Relaxed structures from a DFT study of these cases:
- MoO2Cl2 adsorbed on Cu(100), with half a layer of Cl in fourfold hollows (c(2×2))
- the reaction MoO2Cl2 → MoO2Cl2 (which only trades Cl with the surface, and is left with no bond to it) on Cu(100), with half a layer of Cl in fourfold hollows (c(2×2))
- the reaction Cl* + MoO2Cl2 → MoO2Cl3* (bound by one of its O in the place of that Cl) on Cu(100), with half a layer of Cl in fourfold hollows (c(2×2))
- the reaction MoO2Cl2 → MoOCl2* + O* on Cu(100), with half a layer of Cl in fourfold hollows (c(2×2))

They can include metastable forms and reference structures, such as a clean host or a free molecule. Learned potentials proposed many of the starting structures, and made any amorphous part.

A slab (Cl10Cu64MoO2), relaxed in r2SCAN+rVV10 with the first 32 atoms held:
77
Lattice="10.07 0 0 0 10.07 0 0 0 25" pbc="T T F"
Cu 1.259 1.259 6
Cu 3.776 1.259 6
Cu 6.294 1.259 6
Cu 8.811 1.259 6
Cu 1.259 3.776 6
Cu 3.776 3.776 6
Cu 6.294 3.776 6
Cu 8.811 3.776 6
Cu 1.259 6.294 6
Cu 3.776 6.294 6
Cu 6.294 6.294 6
Cu 8.811 6.294 6
Cu 1.259 8.811 6
Cu 3.776 8.811 6
Cu 6.294 8.811 6
Cu 8.811 8.811 6
Cu 0 0 7.78
Cu 2.518 0 7.78
Cu 5.035 0 7.78
Cu 7.552 0 7.78
Cu 0 2.518 7.78
Cu 2.518 2.518 7.78
Cu 5.035 2.518 7.78
Cu 7.552 2.518 7.78
Cu 0 5.035 7.78
Cu 2.518 5.035 7.78
Cu 5.035 5.035 7.78
Cu 7.552 5.035 7.78
Cu 0 7.552 7.78
Cu 2.518 7.552 7.78
Cu 5.035 7.552 7.78
Cu 7.552 7.552 7.78
Cu 1.257 1.258 9.579
Cu 3.776 1.256 9.57
Cu 6.296 1.257 9.579
Cu 8.811 1.259 9.572
Cu 1.258 3.777 9.572
Cu 3.776 3.776 9.578
Cu 6.296 3.776 9.569
Cu 8.813 3.777 9.58
Cu 1.257 6.294 9.58
Cu 3.776 6.296 9.571
Cu 6.296 6.296 9.579
Cu 8.812 6.294 9.572
Cu 1.259 8.811 9.571
Cu 3.776 8.811 9.582
Cu 6.293 8.811 9.573
Cu 8.81 8.812 9.581
Cu -0.001 0 11.364
Cu 7.551 0.001 11.367
Cu 0.001 2.518 11.369
Cu 2.515 2.514 11.359
Cu 5.039 2.512 11.353
Cu 7.553 2.518 11.365
Cu 0.001 5.035 11.369
Cu 2.516 5.037 11.36
Cu 5.04 5.039 11.353
Cu 7.554 5.036 11.365
Cu 2.517 7.554 11.367
Cu 5.033 7.553 11.368
Cu 7.55 7.552 11.366
Cu 10.068 7.554 11.364
Cu 2.518 10.069 11.367
Cu 5.033 10.068 11.367
Cl 1.26 1.252 13.012
Cl 6.29 1.259 13.019
Cl 3.783 3.776 12.999
Cl 8.801 3.776 13.007
Cl 1.26 6.301 13.011
Cl 6.289 6.293 13.019
Cl 3.778 8.812 13.025
Cl 8.808 8.811 13.017
O 1.258 3.777 15.148
Cl 3.755 5.683 15.945
Cl 3.759 1.88 15.952
Mo 2.571 3.781 16.196
O 1.932 3.783 17.743

A slab (Cl10Cu64MoO2), relaxed in r2SCAN+rVV10 with the first 32 atoms held:
77
Lattice="10.07 0 0 0 10.07 0 0 0 25" pbc="T T F"
Cu 1.259 1.259 6
Cu 3.776 1.259 6
Cu 6.294 1.259 6
Cu 8.811 1.259 6
Cu 1.259 3.776 6
Cu 3.776 3.776 6
Cu 6.294 3.776 6
Cu 8.811 3.776 6
Cu 1.259 6.294 6
Cu 3.776 6.294 6
Cu 6.294 6.294 6
Cu 8.811 6.294 6
Cu 1.259 8.811 6
Cu 3.776 8.811 6
Cu 6.294 8.811 6
Cu 8.811 8.811 6
Cu 0 0 7.78
Cu 2.518 0 7.78
Cu 5.035 0 7.78
Cu 7.552 0 7.78
Cu 0 2.518 7.78
Cu 2.518 2.518 7.78
Cu 5.035 2.518 7.78
Cu 7.552 2.518 7.78
Cu 0 5.035 7.78
Cu 2.518 5.035 7.78
Cu 5.035 5.035 7.78
Cu 7.552 5.035 7.78
Cu 0 7.552 7.78
Cu 2.518 7.552 7.78
Cu 5.035 7.552 7.78
Cu 7.552 7.552 7.78
Cu 1.26 1.259 9.579
Cu 3.777 1.258 9.572
Cu 6.293 1.26 9.58
Cu 8.811 1.259 9.571
Cu 1.259 3.777 9.571
Cu 3.777 3.776 9.58
Cu 6.294 3.776 9.572
Cu 8.811 3.777 9.581
Cu 1.259 6.294 9.581
Cu 3.776 6.294 9.571
Cu 6.294 6.293 9.579
Cu 8.812 6.293 9.572
Cu 1.259 8.811 9.571
Cu 3.776 8.811 9.581
Cu 6.293 8.811 9.571
Cu 8.81 8.812 9.58
Cu 0.002 0.001 11.361
Cu 2.517 0 11.366
Cu 5.035 0 11.365
Cu 7.551 0.002 11.361
Cu 0 2.519 11.362
Cu 2.518 2.517 11.363
Cu 5.036 2.516 11.367
Cu 7.552 2.518 11.365
Cu 0 5.036 11.366
Cu 2.52 5.033 11.363
Cu 5.036 5.034 11.363
Cu 7.553 5.035 11.366
Cu 0 7.552 11.363
Cu 2.517 7.553 11.366
Cu 5.033 7.553 11.363
Cu 7.551 7.551 11.362
Cl 1.254 1.271 13.011
Cl 6.301 1.25 13.015
Cl 3.782 3.772 13.017
Cl 8.807 3.776 13.017
Cl 1.268 6.284 13.014
Cl 6.282 6.299 13.011
Cl 3.775 8.816 13.016
Cl 8.818 8.805 13.014
Cl 8.723 6.256 15.696
Cl 1.3 8.9 15.696
O 8.205 9.422 16.198
Mo 9.37 8.255 16.509
O 9.489 8.136 18.174

A slab (Cl10Cu64MoO2), relaxed in r2SCAN+rVV10 with the first 32 atoms held:
77
Lattice="10.07 0 0 0 10.07 0 0 0 25" pbc="T T F"
Cu 1.259 1.259 6
Cu 3.776 1.259 6
Cu 6.294 1.259 6
Cu 8.811 1.259 6
Cu 1.259 3.776 6
Cu 3.776 3.776 6
Cu 6.294 3.776 6
Cu 8.811 3.776 6
Cu 1.259 6.294 6
Cu 3.776 6.294 6
Cu 6.294 6.294 6
Cu 8.811 6.294 6
Cu 1.259 8.811 6
Cu 3.776 8.811 6
Cu 6.294 8.811 6
Cu 8.811 8.811 6
Cu 0 0 7.78
Cu 2.518 0 7.78
Cu 5.035 0 7.78
Cu 7.552 0 7.78
Cu 0 2.518 7.78
Cu 2.518 2.518 7.78
Cu 5.035 2.518 7.78
Cu 7.552 2.518 7.78
Cu 0 5.035 7.78
Cu 2.518 5.035 7.78
Cu 5.035 5.035 7.78
Cu 7.552 5.035 7.78
Cu 0 7.552 7.78
Cu 2.518 7.552 7.78
Cu 5.035 7.552 7.78
Cu 7.552 7.552 7.78
Cu 1.259 1.259 9.58
Cu 3.777 1.259 9.572
Cu 6.294 1.257 9.58
Cu 8.811 1.258 9.571
Cu 1.259 3.777 9.572
Cu 3.775 3.775 9.58
Cu 6.294 3.775 9.569
Cu 8.813 3.775 9.579
Cu 1.259 6.294 9.582
Cu 3.775 6.294 9.571
Cu 6.294 6.294 9.579
Cu 8.813 6.294 9.571
Cu 1.259 8.811 9.571
Cu 3.776 8.813 9.58
Cu 6.294 8.812 9.572
Cu 8.812 8.812 9.58
Cu 0 0.001 11.364
Cu 2.517 0.001 11.363
Cu 5.036 0 11.369
Cu 7.552 0 11.368
Cu 0 2.518 11.363
Cu 2.518 2.519 11.366
Cu 5.034 2.518 11.363
Cu 7.553 2.517 11.363
Cu 0.002 5.036 11.367
Cu 2.516 5.037 11.367
Cu 5.031 5.032 11.355
Cu 7.557 5.031 11.355
Cu 0.001 7.552 11.367
Cu 2.516 7.552 11.366
Cu 5.033 7.555 11.36
Cu 7.555 7.554 11.361
Cl 1.26 1.262 13.016
Cl 6.293 1.273 13.003
Cl 3.777 3.782 13.019
Cl 8.813 3.778 13.016
Cl 1.259 6.293 13.026
Cl 6.294 6.289 13.002
Cl 3.767 8.81 13.009
Cl 8.818 8.811 13.011
O 6.269 8.856 15.148
Cl 4.369 6.361 15.96
Cl 8.169 6.369 15.979
Mo 6.265 7.555 16.209
O 6.258 8.208 17.75

A slab (Cl10Cu64MoO2), relaxed in r2SCAN+rVV10 with the first 32 atoms held:
77
Lattice="10.07 0 0 0 10.07 0 0 0 25" pbc="T T F"
Cu 1.259 1.259 6
Cu 3.776 1.259 6
Cu 6.294 1.259 6
Cu 8.811 1.259 6
Cu 1.259 3.776 6
Cu 3.776 3.776 6
Cu 6.294 3.776 6
Cu 8.811 3.776 6
Cu 1.259 6.294 6
Cu 3.776 6.294 6
Cu 6.294 6.294 6
Cu 8.811 6.294 6
Cu 1.259 8.811 6
Cu 3.776 8.811 6
Cu 6.294 8.811 6
Cu 8.811 8.811 6
Cu 0 0 7.78
Cu 2.518 0 7.78
Cu 5.035 0 7.78
Cu 7.552 0 7.78
Cu 0 2.518 7.78
Cu 2.518 2.518 7.78
Cu 5.035 2.518 7.78
Cu 7.552 2.518 7.78
Cu 0 5.035 7.78
Cu 2.518 5.035 7.78
Cu 5.035 5.035 7.78
Cu 7.552 5.035 7.78
Cu 0 7.552 7.78
Cu 2.518 7.552 7.78
Cu 5.035 7.552 7.78
Cu 7.552 7.552 7.78
Cu 1.258 1.258 9.58
Cu 3.776 1.257 9.57
Cu 6.295 1.257 9.579
Cu 8.812 1.259 9.572
Cu 1.258 3.776 9.572
Cu 3.776 3.776 9.579
Cu 6.295 3.776 9.569
Cu 8.812 3.776 9.58
Cu 1.257 6.294 9.58
Cu 3.776 6.296 9.57
Cu 6.295 6.296 9.579
Cu 8.812 6.293 9.572
Cu 1.259 8.811 9.571
Cu 3.776 8.812 9.582
Cu 6.293 8.811 9.572
Cu 8.811 8.811 9.58
Cu -0.001 -0.001 11.364
Cu 5.034 -0.001 11.367
Cu 7.552 0 11.365
Cu 0.001 2.518 11.368
Cu 2.515 2.515 11.361
Cu 5.038 2.513 11.354
Cu 7.553 2.517 11.363
Cu 0 5.034 11.368
Cu 2.514 5.038 11.359
Cu 5.038 5.04 11.354
Cu 7.552 5.035 11.364
Cu 0 7.553 11.364
Cu 2.518 7.554 11.365
Cu 5.035 7.555 11.366
Cu 7.552 7.552 11.366
Cu 2.518 10.069 11.367
Cl 1.259 1.249 13.011
Cl 6.29 1.26 13.017
Cl 3.78 3.778 13
Cl 8.8 3.776 13.004
Cl 1.26 6.302 13.01
Cl 6.288 6.292 13.018
Cl 3.778 8.809 13.024
Cl 8.806 8.811 13.016
O 1.237 3.758 15.15
Cl 3.764 1.898 15.953
Cl 3.697 5.698 15.964
Mo 2.543 3.777 16.205
O 1.899 3.759 17.75

A slab (Cl10Cu64MoO2), relaxed in r2SCAN+rVV10 with the first 32 atoms held:
77
Lattice="10.07 0 0 0 10.07 0 0 0 25" pbc="T T F"
Cu 1.259 1.259 6
Cu 3.776 1.259 6
Cu 6.294 1.259 6
Cu 8.811 1.259 6
Cu 1.259 3.776 6
Cu 3.776 3.776 6
Cu 6.294 3.776 6
Cu 8.811 3.776 6
Cu 1.259 6.294 6
Cu 3.776 6.294 6
Cu 6.294 6.294 6
Cu 8.811 6.294 6
Cu 1.259 8.811 6
Cu 3.776 8.811 6
Cu 6.294 8.811 6
Cu 8.811 8.811 6
Cu 0 0 7.78
Cu 2.518 0 7.78
Cu 5.035 0 7.78
Cu 7.552 0 7.78
Cu 0 2.518 7.78
Cu 2.518 2.518 7.78
Cu 5.035 2.518 7.78
Cu 7.552 2.518 7.78
Cu 0 5.035 7.78
Cu 2.518 5.035 7.78
Cu 5.035 5.035 7.78
Cu 7.552 5.035 7.78
Cu 0 7.552 7.78
Cu 2.518 7.552 7.78
Cu 5.035 7.552 7.78
Cu 7.552 7.552 7.78
Cu 8.802 8.811 9.548
Cu 1.263 1.264 9.577
Cu 3.774 1.273 9.594
Cu 6.292 1.263 9.576
Cu 8.809 1.27 9.554
Cu 1.262 3.775 9.583
Cu 3.781 3.777 9.611
Cu 6.309 3.778 9.572
Cu 8.821 3.777 9.59
Cu 1.265 6.285 9.58
Cu 3.774 6.279 9.595
Cu 6.292 6.294 9.574
Cu 8.812 6.283 9.553
Cu 1.266 8.809 9.554
Cu 3.769 8.811 9.584
Cu 6.273 8.814 9.556
Cu 7.549 7.564 11.315
Cu 10.044 7.566 11.312
Cu 7.543 10.067 11.322
Cu 10.039 10.054 11.307
Cu 2.509 0.007 11.371
Cu 5.018 0.013 11.371
Cu 0.015 2.496 11.373
Cu 2.541 2.513 11.398
Cu 5.04 2.515 11.374
Cu 7.565 2.502 11.372
Cu 2.541 5.028 11.408
Cu 0.016 5.051 11.373
Cu 5.039 5.05 11.374
Cu 7.567 5.055 11.37
Cu 2.512 7.536 11.372
Cu 5.025 7.546 11.371
Cl 1.118 0.986 13.015
Cl 6.359 1.078 13.039
O 5.227 3.8 12.956
Cl 8.833 3.769 12.989
Cl 1.119 6.54 13.015
Cl 6.401 6.473 13.019
Cl 3.781 8.8 13.007
Cl 8.751 8.818 12.965
Cl 2.462 3.753 13.41
Mo 4.747 3.725 14.667
O 4.283 5.226 15.222
Cl 3.757 1.94 15.683
Cl 6.736 3.445 15.702

A slab (Cl10Cu64MoO2), relaxed in r2SCAN+rVV10 with the first 32 atoms held:
77
Lattice="10.07 0 0 0 10.07 0 0 0 25" pbc="T T F"
Cu 1.259 1.259 6
Cu 3.776 1.259 6
Cu 6.294 1.259 6
Cu 8.811 1.259 6
Cu 1.259 3.776 6
Cu 3.776 3.776 6
Cu 6.294 3.776 6
Cu 8.811 3.776 6
Cu 1.259 6.294 6
Cu 3.776 6.294 6
Cu 6.294 6.294 6
Cu 8.811 6.294 6
Cu 1.259 8.811 6
Cu 3.776 8.811 6
Cu 6.294 8.811 6
Cu 8.811 8.811 6
Cu 0 0 7.78
Cu 2.518 0 7.78
Cu 5.035 0 7.78
Cu 7.552 0 7.78
Cu 0 2.518 7.78
Cu 2.518 2.518 7.78
Cu 5.035 2.518 7.78
Cu 7.552 2.518 7.78
Cu 0 5.035 7.78
Cu 2.518 5.035 7.78
Cu 5.035 5.035 7.78
Cu 7.552 5.035 7.78
Cu 0 7.552 7.78
Cu 2.518 7.552 7.78
Cu 5.035 7.552 7.78
Cu 7.552 7.552 7.78
Cu 1.26 1.259 9.58
Cu 3.777 1.258 9.572
Cu 6.293 1.258 9.578
Cu 8.812 1.26 9.57
Cu 1.258 3.777 9.571
Cu 3.776 3.777 9.579
Cu 6.294 3.777 9.57
Cu 8.81 3.777 9.581
Cu 1.259 6.294 9.58
Cu 3.776 6.295 9.571
Cu 6.294 6.295 9.58
Cu 8.811 6.294 9.571
Cu 1.261 8.811 9.571
Cu 3.777 8.812 9.581
Cu 6.294 8.812 9.572
Cu 8.812 8.812 9.578
Cu 0.003 0.002 11.36
Cu 2.52 0 11.365
Cu 5.037 0 11.37
Cu 7.553 0.001 11.363
Cu -0.001 2.52 11.365
Cu 2.517 2.518 11.364
Cu 5.034 2.519 11.361
Cu 7.554 2.52 11.363
Cu -0.001 5.036 11.365
Cu 2.514 5.037 11.363
Cu 5.031 5.035 11.358
Cu 7.553 5.036 11.362
Cu 0.002 7.553 11.362
Cu 2.52 7.553 11.367
Cu 5.035 7.555 11.365
Cu 7.553 7.554 11.363
Cl 1.259 1.255 13.017
Cl 6.299 1.283 13.003
Cl 3.767 3.78 13.014
Cl 8.82 3.785 13.022
Cl 1.258 6.303 13.021
Cl 6.288 6.277 13.009
Cl 3.782 8.811 13.016
Cl 8.817 8.817 13.005
O 6.365 8.855 15.138
Cl 8.4 6.455 15.922
O 5.164 6.65 16.122
Mo 6.514 7.632 16.277
Cl 6.529 8.553 18.329
